With GGA-PBEsol, we obtain for TiNb3C2N2 (P4/mmm) a c33 of 718.6 GPa, a c44 of 158.1 GPa, a ν (Hill average) of 0.240, a polycrystalline longitudinal elastic wave velocity vl of 8.838 km/s, a polycrystalline shear wave velocity of 5.168 km/s and a θD from the mean sound velocity of 779.4 K.
With GGA-PBEsol, we obtain for AlMo4 (#87) a c33 of 390.7 GPa, a c44 of 125.1 GPa, a ν (Hill average) of 0.294, a polycrystalline longitudinal elastic wave velocity vl of 6.564 km/s, a polycrystalline shear wave velocity of 3.546 km/s and a θD from the mean sound velocity of 476.3 K.
With GGA-PBEsol, we obtain for Ta4AlGe (#97) a c33 of 344.1 GPa, a c44 of 139.2 GPa, a ν (Hill average) of 0.267, a polycrystalline longitudinal elastic wave velocity vl of 5.076 km/s, a polycrystalline shear wave velocity of 2.863 km/s and a θD from the mean sound velocity of 371.7 K.
Calculations on LaAgGa6 (#123) with GGA-PBEsol yield a c33 of 144.1 GPa, a c44 of 45.50 GPa, a ν (Hill average) of 0.294, a polycrystalline longitudinal elastic wave velocity vl of 4.251 km/s, a polycrystalline shear wave velocity of 2.297 km/s and a θD from the mean sound velocity of 284.5 K.
With rVV10, we obtain for ordered TaSe0.75S1.25 (#156) a c33 of 51.13 GPa, a c44 of 13.54 GPa and a ν (Hill average) of 0.237.
With GGA-PBEsol, we obtain for AgAu2Cu9 (#164) a c33 of 270.5 GPa, a c44 of 47.32 GPa, a ν (Hill average) of 0.351, a polycrystalline longitudinal elastic wave velocity vl of 4.521 km/s, a polycrystalline shear wave velocity of 2.169 km/s and a θD from the mean sound velocity of 310.6 K.
With GGA-PBEsol, we obtain for RuNiCu4 (P4/mmm) a c33 of 239.5 GPa, a c44 of 112.4 GPa, a polarization-averaged intraband plasma energy of 5.578 eV, a ħω_p,ab of 6.218 eV, an intraband plasma energy for polarisation parallel to the c axis of 4.003 eV and a direction-averaged ρλ of 7.852 10⁻¹⁶ Ω m².
Calculations on Gd3HfO (#115) with GGA-PBEsol yield a c33 of 123.7 GPa, a c44 of 54.65 GPa, a frequency of the highest optical mode at Γ in the computed cell of 391.1 cm^-1, a maximum local spin moment of 6.941 Bohr magnetons, a ν (Hill average) of 0.273 and a polycrystalline longitudinal elastic wave velocity vl of 3.717 km/s.
Calculations on ordered AlP0.6Sb0.4 (#160) with GGA-PBEsol yield a c33 of 138.6 GPa, a c44 of 31.80 GPa, a ν (Hill average) of 0.273, an empirically predicted hardness HV of 5.593 GPa, a polycrystalline longitudinal elastic wave velocity vl of 5.992 km/s and a polycrystalline shear wave velocity of 3.347 km/s.
Calculations on Nb3Ru4Ir (#139) with GGA-PBEsol yield a c33 of 356.6 GPa, a c44 of 126.5 GPa, a ν (Hill average) of 0.330, a polycrystalline longitudinal elastic wave velocity vl of 5.737 km/s, a polycrystalline shear wave velocity of 2.890 km/s and a θD from the mean sound velocity of 391.6 K.
With GGA-PBEsol, we obtain for Ca2CuPtN (P4/mmm) a c33 of 247.1 GPa, a c44 of 37.94 GPa, a polarization-averaged intraband plasma energy of 1.503 eV, a ħω_p,ab of 1.170 eV, an intraband plasma energy for polarisation parallel to the c axis of 2.011 eV and a direction-averaged ρλ of 65.41 10⁻¹⁶ Ω m².
With Hartree-Fock, we obtain for SrGaAlTe4 (#125) a c33 of 69.30 GPa, a c44 of 12.61 GPa, a ν (Hill average) of 0.263, a polycrystalline longitudinal elastic wave velocity vl of 2.910 km/s, a polycrystalline shear wave velocity of 1.651 km/s and a θD from the mean sound velocity of 162.0 K.
With GGA-PBEsol, we obtain for NaLiSnF6 (#149) a c33 of 88.35 GPa, a c44 of 31.98 GPa, a ν (Hill average) of 0.278, a polycrystalline longitudinal elastic wave velocity vl of 4.588 km/s, a polycrystalline shear wave velocity of 2.544 km/s and a θD from the mean sound velocity of 365.5 K.
With r²SCAN, we obtain for Nb2Pt3 (#139) a c33 of 396.1 GPa, a c44 of 123.2 GPa, a ν (Hill average) of 0.308, a polycrystalline longitudinal elastic wave velocity vl of 4.916 km/s, a polycrystalline shear wave velocity of 2.589 km/s and a θD from the mean sound velocity of 342.1 K.
With GGA-PBEsol, we obtain for RhNiCu6 (#123) a c33 of 222.1 GPa, a c44 of 92.53 GPa and a ν (Hill average) of 0.371.
Calculations on KBiF6 (#149) with GGA-PBEsol yield a c33 of 21.19 GPa, a c44 of 10.67 GPa, a ν (Hill average) of 0.331, a polycrystalline longitudinal elastic wave velocity vl of 1.966 km/s, a polycrystalline shear wave velocity of 0.988 km/s and a θD from the mean sound velocity of 120.1 K.